First-principles data

With GGA-PBEsol, we obtain for the Ru2Al3 grain boundary (Os2Al3 structure type, asymmetric, 44°, planes (1 0 1)/(4 3 -5)) (remark: not checked against measurements) a grain boundary energy of 1.59 J/m^2.